DFT results

Compound & Method & Remark & Insulator density [g/cc] & ε$_{inf}$ (insulator) \\
\hline
amorphous P2O5 on 3C-SiC & DFT (r2SCAN) & a learned potential made the glass; this method failed its lab check & 1.923 & 1.993 \\
a-La$_{0.6}$Si$_{0.4}$O$_{1.03}$N$_{0.44}$/GaN heterojunction & DFT (r2SCAN) & a learned potential made the glass & 5.014 & 3.985 \\
a-Al$_{0.5}$Si$_{0.5}$O$_{1.5}$N$_{0.17}$/GaN heterojunction & DFT (r2SCAN) & a learned potential made the glass & 2.473 & 2.427 \\
amorphous Ta0.7Pr0.3O2.2 on GaN & DFT (r2SCAN) & a learned potential made the glass & 7.205 & 4.013 \\
a-P$_{0.8}$Sc$_{0.2}$O$_{2.3}$/InP heterojunction & DFT (r2SCAN) & a learned potential made the glass; this method failed its lab check & 2.219 & 2.248 \\
a-Ho$_{0.9}$Ta$_{0.1}$O$_{1.6}$/4H-SiC heterojunction & DFT (r2SCAN) & a learned potential made the glass & 8.395 & 3.796 \\
a-Mg$_{0.8}$Si$_{0.2}$O$_{0.87}$N$_{0.22}$/4H-SiC heterojunction & DFT (r2SCAN) & a learned potential made the glass & 2.821 & 3.033 \\
a-Hf$_{0.9}$Si$_{0.1}$O$_{2}$/monolayer WS$_{2}$ heterojunction & DFT (r2SCAN) & a learned potential made the glass; this method failed its lab check & 8.129 & 3.819 \\